Computed values

According to DFT-HSE06, a (110) film of CdSnSb2 (about 14 Å thick, with P for the outermost Sb) has a calculated bandgap energy of 0.72 eV.